First-principles data

[hybrid DFT (HSE06)] Ag-In-Bi compound Ag2In3Bi (space group Fmm2, No. 42), (110) slab, d_slab = 4.9 Å: theoretical band gap Eg = 0.0 eV
[DFT (r2SCAN)] Pt-Ag compound Pt7Ag5 (space group P2/m, No. 10), palladium dopant on a silver site (Pd_{Ag}) (next to 5 Ag and 7 Pt), 1-in-10 replacement: cell length a = 6.309 Å, b-axis lattice constant = 3.990 Å, length of lattice vector c = 7.959 Å, mean dopant-site bond length (CN = 12) = 2.813 Å, relative variation of the volume per atom = -0.572 %
[hybrid DFT (HSE06)] MgSiTe4Tl2 (space group I-42m, No. 121), neutral missing silicon atom (v_{Si}), pure-element reservoirs, 32-atom supercell (remark: doubtful: it includes the strain energy of another functional's geometry): formation energy = 2.4 eV
[DFT (PBEsol)] Ru-Cu-Al compound RuCuAl3 (space group I4mm, No. 107), cobalt dopant on a ruthenium site (Co_{Ru}), 1-in-5 replacement: substitutional energy = 0.8 eV
[r2SCAN+rVV10] CoCrS2Br2 (space group P21/m): V/N = 21 Å³/atom
[LAK] PtIn2 (space group Fm-3m): mean density of states in a window of roughly ±0.4 eV centred on EF = 0.362 states/eV per atom
[hybrid DFT (HSE06)] Sc-Mo-Ga compound Sc2MoGa5 (space group I4mm, No. 107), (100) slab, d_slab = 6.1 Å (remark: doubtful: it includes the strain energy of another functional's geometry): surface energy = 1.4 J m-2
[PET-OMat-S (machine-learned potential)] Ti-Rh-Co-Ir compound Ti3RhCo4Ir4 (space group P2/m, No. 10): vt (polycrystal) = 3.107 km s⁻¹, θD from the mean sound velocity = 435.3 K
[DFT (r2SCAN)] Y8Ag2Ga, (100) film, about 8 Å thick (on the ordered crystal's own axes), with Li for the outermost Ag: work function Φ = 2.9 eV
[r2SCAN+rVV10] calcium manganese nitride Ca3MnN3 (space group Cmcm, No. 63), carbon dopant on a nitrogen site (C_{N}) (5-fold site), 1-in-12 replacement: net μ_spin per cell = 1 μB, maximum local spin moment = 1.656 μB
[hybrid DFT (HSE06)] rhodium zinc antimonide RhZnSb (space group F-43m, No. 216), silicon dopant on an antimony site (Si_{Sb}), 1-in-8 replacement: substitutional energy = 0.4 eV
[hybrid DFT (HSE06)] platinum aluminum germanide PtAl4Ge (space group P4/mmm, No. 123), (101) slab, d_slab = 13.8 Å (remark: doubtful): work function Φ = 4.0 eV
[DFT (r2SCAN)] Mo-Al compound MoAl (space group Fd-3m, No. 227), (110) slab, d_slab = 6.5 Å: work function Φ = 4.5 eV
[HSE12s] Pd-Cu-Ga compound Pd6CuGa5 (space group P2/m, No. 10), (001) slab, d_slab = 6.1 Å: mean density of states in a window of roughly ±0.2 eV centred on EF = 0.375 states/eV per atom
[hybrid DFT (HSE06)] PtAu2Sn3 (space group R-3c), Ge substituting for Sn, 1 in 12: mean density of states in a window of roughly ±0.4 eV centred on EF = 0.288 states/eV per atom
[PBEsol+DMFT] palladium sulfide PdS (space group P4_2/mmc, No. 131): largest lasting magnetic moment of any d shell in the paramagnetic regime = 0.000 μB, largest instantaneous d-shell moment m_inst = 0.842 μB
[hybrid DFT (HSE06)] terbium boride TbB6 (space group Pm-3m, No. 221), (111) slab, d_slab = 7.1 Å: theoretical band gap Eg = 0.0 eV
[DFT (LDA)] tantalum molybdenum nitride TaMoN (space group P4/nmm, No. 129): mean density of states in a window of roughly ±0.4 eV centred on EF = 0.290 states/eV per atom
[hybrid DFT (HSE06)] Mg-Sc-Pd-Ga compound MgScPd4Ga2 (space group R-3m, No. 166), (10-10) slab, d_slab = 5.1 Å: theoretical band gap Eg = 0.0 eV
[SOGGA] Ca-Y-Pd-In compound CaYPd4In2 (space group P-6m2, No. 187), barium dopant on a calcium site (Ba_{Ca}), 1-in-4 replacement: mean density of states in a window of roughly ±0.4 eV centred on EF = 0.509 states/eV per atom
[DFT (LDA)] Zr3Zn4In2 (space group C2/m), (001) surface, 14.7 Å film: work function Φ = 4.4 eV
[DFT (PBEsol)] ordered LaAl0.25In0.75Se2 (space group Cm, No. 8): formation energy from the elements = -1.4 eV per atom
[DFT (r2SCAN)] ordered YCd0.5Mg0.25Zn0.25AsO (space group I-42m, No. 121): V/N = 18 Å³/atom
[hybrid DFT (HSE06)] lead tin selenide Pb5SnSe6 (space group Amm2, No. 38), isolated sheet, 2L (remark: doubtful): ionisation energy = 4.4 eV
[DFT (LDA)] potassium copper antimonide K2CuSb (space group Cmcm, No. 63), tin dopant on an antimony site (Sn_{Sb}), 1-in-8 replacement (remark: doubtful: the moment doesn't fit the electron count, so bands are partly filled on this k-mesh): net μ_spin per cell = 0.508 μB, maximum local spin moment = 0.228 μB
[DFT (r2SCAN)] yttrium manganese silicide YMn4Si2 (space group Cmmm, No. 65), (100) slab, d_slab = 9.6 Å: work function Φ = 4.5 eV
[r2SCAN+D3(BJ)] BaIrO6Sb(11-20) surface (space group P312, No. 149), d_slab = 10.6 Å: electron affinity (EA) = 5.1 eV
[DFT (PBEsol)] NiO4P (space group I4_1md, No. 109) (remark: doubtful: the gap is so narrow that the bands may be inverted): effective mass of electrons = 0.98 m0
[optB88-vdW] yttrium silver selenide YAgSe2 (space group P-3m1, No. 164), (11-20) slab, d_slab = 16.1 Å (remark: doubtful: it includes the strain energy of another functional's geometry): surface energy = 0.8 J m-2
[DD-PBE0] ordered Ga0.75Al0.25P0.5Sb0.5 (space group C2, No. 5), neutral antisite gallium on the antimony sublattice (Ga_{Sb}), simulation box of 32 atoms (remark: doubtful: the moment doesn't fit the electron count, so bands are partly filled on this k-mesh): theoretical widest band gap in the vicinity of the Fermi level = 0.668 eV, theoretical E_LUMO − E_HOMO = 0.000 eV, net μ_spin per cell = 1.5 μB, maximum local spin moment = 0.214 μB
[MS1] SrCaSn2O6 (space group Pmn21), Sb substituting for Ca, 1 in 4 (remark: doubtful: it includes the strain energy of another functional's geometry): substitutional energy = 6.3 eV
[hybrid DFT (HSE06)] strontium zinc arsenide SrZn2As2, slab model of the (100) surface, ~8 Å thick, indexed on the ordered crystal's axes, outermost As replaced by P: electron affinity (EA) = 3.3 eV